Computed values

PBEsol on r²SCAN+rVV10 geometries gives a Pca2_1 HfO₂ (101) slab in vacuum (8 cation layers) (top and bottom surfaces each with 4 adsorbed H₂O per 36 Å² cell, polar direction c) (remark: the same calculation in r2SCAN+rVV10 missed its lab check; includes the effect of the field from its faces' net charge; it may have no barrier to the lower form; only metastable) an E_ads per H₂O on the clean slab (negative if exothermic) of -1.340 eV.
r²SCAN predicts that a Zn atom (neighbours O at 1.91, 2.00, 2.07 and 2.41 Å; H at 1.65 Å; nearest metal Zn at 2.86 Å; 1.65 Å from the defect) at an O vacancy holding one H (charge -1; as H on metal; the missing O was bonded to 4 Zn; nearest metals Zn at 1.3 Å, Zn at 1.7 Å, Zn at 1.7 Å, Zn at 2.8 Å and In at 3.3 Å) in a-InZnO (In:Zn = 1:3) (remark: such values missed their lab check; a learned potential made the glass; it may ionize in a larger cell; metals trap two of the electrons, and in HSE06 such forms are almost never as stable as charge +1; includes a lasting rearrangement of the glass) has a ⁶⁷Zn C_Q of 18.2 MHz and an asymmetry η_Q of the quadrupole coupling tensor of 0.57.
B3LYP-D4/C-PCM gives TS2 of aqueous Si-N scission by H₂PO₄⁻ (silicon nitride modeled as the cluster Si(NHSiH₃)₂(OH)-NHSiH₃) (3 further explicit waters, etchant at 1 mol/L, associative path; at this point: Si-N breaks) a Si–N(leaving group) distance of 2.624 Å and a magnitude of the unstable-mode frequency of 89 cm^-1.
HSE06 on r²SCAN+rVV10 geometries gives a vdW trilayer of MoS₂ (AbA, bottom), MoS₂ (CaC, middle) and WS₂ (AcA, top) (atomic planes listed from the bottom, A/B/C for anions, layers strained to share one in-plane unit cell) (remark: not checked against measurements) a projected weight of the lowest-energy conduction band state on layer 2 from the bottom of 100 % and a projected weight of the lowest-energy conduction band state on layer 3 from the bottom of 0.00 %.
r²SCAN+rVV10 gives Sn-substituted ZrO₂ with the tetragonal P42/nmc structure and an Sn cation fraction of 37.5% (stress-free, Zr₂₀Sn₁₂O₆₄ SQS supercell, one configuration) a Bader charge of Sn (average) of 2.59 e, a Bader charge of Zr (average) of 2.70 e and a Bader charge of O (average) of -1.33 e.
r²SCAN+rVV10 gives single V atom on freestanding 1H-WSe₂ monolayer with one Se vacancy in the top Se layer (remark: not checked against measurements; from below, a trap on the path costs more to leave) a top-to-bottom penetration barrier (E_b) from the as-landed adsorbed state of 2.97 eV and a permeation barrier through the sheet from the lower side, relative to the adsorption site where the atom lands of 0.82 eV.
r²SCAN+rVV10 gives the band of the Ga-O stretch of OH bonded to Ga (mixed with the antisymmetric Ga-O stretch of OH bonded to two Ga; the 2nd highest in wavenumber of 3 such; 2 modes per cell) on hydroxylated β-Ga₂O₃(010) surface with 5.8 terminal and 5.8 bridging OH groups per nm² (cell area 1.4 nm²) a mean bond length ⟨r⟩ of the stretching bonds of 1.869 Å.
HSE06-D3(BJ)//r²SCAN+rVV10 with a CCSD(T) cluster correction gives the etch step (*O)Si(OH)3 + H2O(g) → *OH + Si(OH)4(g) (H2O breaking the last Si-O back bond, with a neighbouring group of the surface as the proton's relay; once the site has reacted with 2 H2O) on a-SiO₂ surface with OH coverage of 4.1 nm⁻² (reacting Si initially has O nearest neighbors at 1.62, 1.63, 1.63 and 1.63 Å and loses its bond to the one at 1.63 Å, 1.45 nm² cell) (remark: not checked against measurements; one patch of a glass that a learned potential made; one site of one small amorphous model; the surface is metastable, as it has a lower form) a ΔE_ads prior to reaction (< 0 when bound) of -0.68 eV, a reaction energy ΔE_r (free reactants → free products) of 0.81 eV, a ΔE (separated reactants → adsorbed products) of -0.09 eV and an E_des of the gaseous product of 0.90 eV.
rev-vdW-DF2//r²SCAN+rVV10 predicts that the reaction MoCl5 → MoCl5* (between the inhibitors) at a full inhibitor layer of butanethiol (bound by BuSH → C4H9S* + ½ H2; 5.7 per nm²), less one molecule per cell, on Ru(0001) (clean surface) (1.57 nm² supercell) (remark: not checked against measurements; the inhibitors move aside, over an unknown barrier; the top may be a constrained point on the way into the layer) has an apparent activation energy relative to the separated reactants of -1.23 eV.
PBE0-D3(BJ)//ωB97X-D3(BJ) predicts that the gas-phase dissociative ionization e⁻ + CuCp(C2Me2) → CuCp + MeC≡CMe⁺ + 2 e⁻ (C2Me2: 2-butyne) (remark: not checked against measurements) has a thermochemical reaction threshold ΔE(0 K) of 10.87 eV.
ωB97M-V/SMD//B3LYP-D4 gives the first transition state in the aqueous cleavage of the Si-N bond of Si(NH2)F2-NH2 (a cluster model of silicon nitride) by water (helped by H3PO4) (3 further explicit waters, etchant at 1 mol/L, associative path; at this point: Si-O forms and H transfer) a Si–N(leaving group) Wiberg bond index of 0.67, an IAO partial charge of the central Si of 2.00 e and an IAO-derived partial atomic charge on the N being displaced of -0.92 e.
PBEsol + a Boltzmann size-effect model gives Ti2InC in P63/mmc (averaged over orientations, single crystal with fully diffuse surfaces) (remark: not checked against measurements; its bulk resistivity comes from a calculation that missed its lab check) an electrical resistivity at T = 295 K for a square cross-section interconnect line with 5 nm width of 96.3 micro-ohm cm, an electrical resistivity at T = 295 K for a square cross-section interconnect line with 10 nm width of 57.2 micro-ohm cm, an electrical resistivity at T = 295 K for a square cross-section interconnect line with 20 nm width of 37.5 micro-ohm cm and an electrical resistivity at T = 295 K for a square cross-section interconnect line with 50 nm width of 25.7 micro-ohm cm.
r²SCAN ΔSCF on r²SCAN+rVV10 geometries gives a surface O atom (bonded to H and Zr, and to Hf of the adsorbate; 1.0 Å above the adsorbate-free surface's top heavy atom) beside reacted HfCp(NMe2)3 (turned into C11H24HfN3 (with H from the slab, on O)) on hydroxylated monoclinic ZrO2(-111), with 4.5 bridging OH per nm² (coverage 0.75 per nm²) (remark: its lab check passed, but had no case like this; other products may be lower) an O 1s binding energy (referenced to the vacuum level of the adsorbate-free surface, calibrated to one measured line) of 536.14 eV, an O 1s core-level shift with respect to the substrate line of 1.48 eV, an O 1s BE shift from the substrate line (initial-state part only) of 0.51 eV and a final-state (screening) contribution to the O 1s binding energy shift from the substrate line of 0.97 eV.
PBEsol + a wind-force scattering model predicts that the exchange of a solute Si atom with a neighboring Nb vacancy in columbium (Nb) in Im3̄m (hop length 2.86 Å, hop vector (0.5, 0.5, 0.5) in units of the lattice vectors a, b, c) (remark: the same calculation in r2SCAN missed its lab check; its sign is often wrong in transition metals) has an electron-wind coefficient K = Z*_wind ρ for current along the jump (negative for a push along the electron flow) of 70 micro-ohm cm.
HISS + transition-state theory with a kT/h prefactor gives O-vacancy defect near the interface of an amorphous HfO₂ film on amorphous InGaZn₄O₇ (5.5 Å into the amorphous HfO2 from interface 2, total charge +2, reaction: H in the O vacancy + H on a nearby anion → the vacancy + H2) (remark: one path at one site in one model; the H2 is bound to the site; more than one step, with one saddle converged; the reactants have a lower arrangement; not checked against measurements) a decadic logarithm of the forward rate constant in 1/s, corrected for zero-point energy, at 125 °C of -9.2 and a decadic logarithm of the forward rate constant in 1/s, corrected for zero-point energy, at 400 °C of 0.0.
r²SCAN with semicore states predicts that an O atom (bonded to 2 In and 1 Zn at 1.91 to 2.06 Å) in amorphous In-Ga-Zn oxide (In:Ga:Zn = 3:1:2) (defect-free, quenched sample 6) (remark: such values missed their lab check; a learned potential made the glass) has an electric quadrupole coupling constant C_Q of the O-17 nucleus of 5.18 MHz.